Q: What does r2SCAN meta-GGA give for Mg2Ag5Ga (Pbam)?
A: The ⟨q_Bader⟩(Mg) is 1.58 e, the ⟨q_Bader⟩(Ag) is -0.61 e and the ⟨q_Bader⟩(Ga) is -0.11 e.

Q: What does r2SCAN meta-GGA give for ordered Ge0.5Si0.5 (C2/m)?
A: The ⟨q_Bader⟩(Ge) is -0.25 e and the ⟨q_Bader⟩(Si) is 0.25 e.

Q: What does r2SCAN meta-GGA give for La8Mg2Ag (C2/m)?
A: The ⟨q_Bader⟩(La) is 0.36 e, the ⟨q_Bader⟩(Mg) is -0.64 e and the ⟨q_Bader⟩(Ag) is -1.61 e.

Q: What does r2SCAN meta-GGA give for HfZr2Zn6 (P6/mmm)?
A: The ⟨q_Bader⟩(Hf) is 1.38 e, the ⟨q_Bader⟩(Zr) is 1.37 e and the ⟨q_Bader⟩(Zn) is -0.69 e.

Q: What does r2SCAN meta-GGA give for Cs2IrAgH6 (P-3m1)?
A: The ⟨q_Bader⟩(Cs) is 0.81 e, the ⟨q_Bader⟩(Ir) is 0.11 e, the ⟨q_Bader⟩(Ag) is 0.22 e and the ⟨q_Bader⟩(H) is -0.33 e.

Q: What does r2SCAN meta-GGA give for Nb6RhSn (Pm-3)?
A: The ⟨q_Bader⟩(Nb) is 0.45 e, the ⟨q_Bader⟩(Rh) is -1.65 e and the ⟨q_Bader⟩(Sn) is -1.04 e.

Q: What does r2SCAN+rVV10 give for NaAgBiCl6 (C2/c)?
A: The ⟨q_Bader⟩(Na) is 0.89 e, the ⟨q_Bader⟩(Ag) is 0.87 e, the ⟨q_Bader⟩(Bi) is 1.77 e and the ⟨q_Bader⟩(Cl) is -0.59 e.

Task: estimate the r2SCAN+rVV10 result for BaPdZrSe3 (P2_1/m).
Answer: ⟨q_Bader⟩(Ba) 1.41 e, ⟨q_Bader⟩(Pd) -0.23 e, ⟨q_Bader⟩(Zr) 1.96 e and ⟨q_Bader⟩(Se) -1.05 e

Q: What does r2SCAN+rVV10 give for Cs2TcCl2F4 (C2/m)?
A: The ⟨q_Bader⟩(Cs) is 0.91 e, the ⟨q_Bader⟩(Tc) is 2.18 e, the ⟨q_Bader⟩(Cl) is -0.59 e and the ⟨q_Bader⟩(F) is -0.71 e.

Q: What does r2SCAN meta-GGA give for ScNiB2 (Pnma)?
A: The ⟨q_Bader⟩(Sc) is 1.65 e, the ⟨q_Bader⟩(Ni) is -0.32 e and the ⟨q_Bader⟩(B) is -0.67 e.

Q: What does r2SCAN meta-GGA give for SrNi4Ga6 (P-6m2)?
A: The ⟨q_Bader⟩(Sr) is 1.34 e, the ⟨q_Bader⟩(Ni) is -0.54 e and the ⟨q_Bader⟩(Ga) is 0.13 e.

Task: estimate the r2SCAN meta-GGA result for ZrVP (P4/nmm).
Answer: ⟨q_Bader⟩(Zr) 1.32 e, ⟨q_Bader⟩(V) 0.63 e and ⟨q_Bader⟩(P) -1.95 e

Q: What does r2SCAN meta-GGA give for Rb2LiCuH4 (Fddd)?
A: The ⟨q_Bader⟩(Rb) is 0.79 e, the ⟨q_Bader⟩(Li) is 0.85 e, the ⟨q_Bader⟩(Cu) is 0.07 e and the ⟨q_Bader⟩(H) is -0.62 e.

Q: What does r2SCAN meta-GGA give for WNi2Zn (P4/mmm)?
A: The ⟨q_Bader⟩(W) is 0.50 e, the ⟨q_Bader⟩(Ni) is -0.34 e and the ⟨q_Bader⟩(Zn) is 0.19 e.

Q: What does r2SCAN meta-GGA give for ZrNi2In5 (I4/mmm)?
A: The ⟨q_Bader⟩(Zr) is 1.15 e, the ⟨q_Bader⟩(Ni) is -0.39 e and the ⟨q_Bader⟩(In) is -0.07 e.

Task: estimate the r2SCAN meta-GGA result for Y6SnP2Se3 (C2/m).
Answer: ⟨q_Bader⟩(Y) 1.77 e, ⟨q_Bader⟩(Sn) -1.94 e, ⟨q_Bader⟩(P) -2.04 e and ⟨q_Bader⟩(Se) -1.52 e

Q: What does r2SCAN meta-GGA give for La2Zn4Ga3Sn (P-4m2)?
A: The ⟨q_Bader⟩(La) is 1.47 e, the ⟨q_Bader⟩(Zn) is -0.26 e, the ⟨q_Bader⟩(Ga) is -0.49 e and the ⟨q_Bader⟩(Sn) is -0.40 e.

Q: What does r2SCAN meta-GGA give for Rb2Pd2US4 (C2/m)?
A: The ⟨q_Bader⟩(Rb) is 0.80 e, the ⟨q_Bader⟩(Pd) is 0.09 e, the ⟨q_Bader⟩(U) is 2.08 e and the ⟨q_Bader⟩(S) is -0.97 e.

Q: What does r2SCAN meta-GGA give for Sr4In3Ge (Pmm2)?
A: The ⟨q_Bader⟩(Sr) is 1.33 e, the ⟨q_Bader⟩(In) is -1.23 e and the ⟨q_Bader⟩(Ge) is -1.63 e.

Task: estimate the r2SCAN meta-GGA result for MgRh3Zn4 (P4/mmm).
Answer: ⟨q_Bader⟩(Mg) 1.60 e, ⟨q_Bader⟩(Rh) -0.74 e and ⟨q_Bader⟩(Zn) 0.16 e

Task: estimate the r2SCAN+rVV10 result for Cs2CeCu2Se4 (C2/m).
Answer: ⟨q_Bader⟩(Cs) 0.77 e, ⟨q_Bader⟩(Ce) 1.81 e, ⟨q_Bader⟩(Cu) 0.38 e and ⟨q_Bader⟩(Se) -1.03 e

Task: estimate the r2SCAN meta-GGA result for Rh2FeIn (P4/mmm).
Answer: ⟨q_Bader⟩(Rh) -0.69 e, ⟨q_Bader⟩(Fe) 0.70 e and ⟨q_Bader⟩(In) 0.69 e

Task: estimate the r2SCAN meta-GGA result for CaAu4Zn (Cmcm).
Answer: ⟨q_Bader⟩(Ca) 1.47 e, ⟨q_Bader⟩(Au) -0.50 e and ⟨q_Bader⟩(Zn) 0.52 e

Task: estimate the r2SCAN meta-GGA result for Hf3Pd4Ge2Si2 (Immm).
Answer: ⟨q_Bader⟩(Hf) 1.67 e, ⟨q_Bader⟩(Pd) -0.87 e, ⟨q_Bader⟩(Ge) -0.96 e and ⟨q_Bader⟩(Si) 0.19 e

Task: estimate the r2SCAN+rVV10 result for Ba2IrSbN (P4/mmm).
Answer: ⟨q_Bader⟩(Ba) 1.32 e, ⟨q_Bader⟩(Ir) -0.12 e, ⟨q_Bader⟩(Sb) -1.28 e and ⟨q_Bader⟩(N) -1.24 e

Task: estimate the r2SCAN meta-GGA result for Rh2PdIn3 (P-3m1).
Answer: ⟨q_Bader⟩(Rh) -0.72 e, ⟨q_Bader⟩(Pd) -0.57 e and ⟨q_Bader⟩(In) 0.67 e

Task: estimate the r2SCAN meta-GGA result for Ba2ZnNbO6 (Fm-3m).
Answer: ⟨q_Bader⟩(Ba) 1.60 e, ⟨q_Bader⟩(Zn) 1.44 e, ⟨q_Bader⟩(Nb) 2.78 e and ⟨q_Bader⟩(O) -1.24 e

Q: What does r2SCAN meta-GGA give for LaNi2Zn4 (P4_2/mnm)?
A: The ⟨q_Bader⟩(La) is 1.40 e, the ⟨q_Bader⟩(Ni) is -0.62 e and the ⟨q_Bader⟩(Zn) is -0.04 e.

Q: What does r2SCAN meta-GGA give for SrRu2Ge2 (Fddd)?
A: The ⟨q_Bader⟩(Sr) is 1.45 e, the ⟨q_Bader⟩(Ru) is -0.64 e and the ⟨q_Bader⟩(Ge) is -0.08 e.

Task: estimate the r2SCAN meta-GGA result for Sc6MgZn5 (Immm).
Answer: ⟨q_Bader⟩(Sc) 1.38 e, ⟨q_Bader⟩(Mg) 1.00 e and ⟨q_Bader⟩(Zn) -1.86 e

Task: estimate the r2SCAN meta-GGA result for La3Mg4Ge4 (Immm).
Answer: ⟨q_Bader⟩(La) 1.30 e, ⟨q_Bader⟩(Mg) 1.33 e and ⟨q_Bader⟩(Ge) -2.30 e

Q: What does r2SCAN meta-GGA give for Nb6NiRu5 (C2/m)?
A: The ⟨q_Bader⟩(Nb) is 1.06 e, the ⟨q_Bader⟩(Ni) is -0.77 e and the ⟨q_Bader⟩(Ru) is -1.12 e.